Simulation summary

compound  symmetry  system  theory  result
WMoGe2Si2  Amm2  -  PBE  volume 14.5 Å³/atom
YIn2N3  Immm  -  GW (G0W0 from PBEsol)  calculated band gap 0.67 eV
InGaO3  Cm  +1.5% uniaxial strain along [010]  PBEsol  mean electron mass 0.18 m_e
ordered Mg0.5Cd0.25Zn0.25Se  P4mm  -  PBE+D2  volume 20.6 Å³/atom